First-principles data

Within r2SCAN-L, Cd2Ga3 (space group R-3m) (remark: doubtful) is found to have a density of states within about 0.2 eV of the Fermi level of 0.346 states/eV per atom.
Co2CrTe4 (space group C2/m) (same cell size and shape as CrRh2Te4) was studied in PBEsol+SOC, where its density of states within about 0.2 eV of the Fermi level equals 0.578 states/eV per atom, its largest spin moment on one atom equals 2.997 μB and its largest orbital moment on one atom, in size equals 0.036 μB.
LaSiZr2 (space group Cmcm) was studied in PBEsol, where its density of states within about 0.2 eV of the Fermi level equals 1.252 states/eV per atom.
B4Ni (space group R-3m) (under biaxial strain of -1.6% in the (0001) plane) was studied in r2SCAN, where its density of states within about 0.2 eV of the Fermi level equals 0.150 states/eV per atom, its energy relative to the unstrained cell equals 4.985 meV/atom and its mean in-plane stress, positive in tension equals -7.040 GPa.